formula  symmetry  method  result
Ba3LaAl8  R3m  DFT (r2SCAN)  EFG V_zz (La) 1.05 ×10²¹ V/m²; asymmetry parameter of the electric field gradient at La 0.00; unsigned quadrupole coupling constant (QCC) of La 5.21 MHz; maximum lanthanum nuclear quadrupole resonance (NQR) frequency 1.12 MHz
CaPdZnGe2  I-4m2  DFT (r2SCAN)  400–700 nm absorption cross section per volume of a sphere in water in the small-particle limit 14 μm²/μm³; 700–1350 nm absorption cross section per volume of a sphere in water in the small-particle limit 10 μm²/μm³
TlScGeSe3  P2_1/m  r²SCAN+rVV10  theoretical band gap 1.1 eV
ScFe4B  P6/mmm  DFT (r2SCAN)  Drude plasma energy ħΩ_p 3.59 eV; rms Fermi velocity ⟨v_F²⟩^(1/2) 4.03 ×10⁵ m/s; product of electrical resistivity ρ and carrier mean free path λ 17.8 ×10⁻¹⁶ Ω m²; lowest plasma frequency ω_p 2.79 eV; max. plasma freq. 4.81 eV; ρ × λ (best axis) 12.2 ×10⁻¹⁶ Ω m²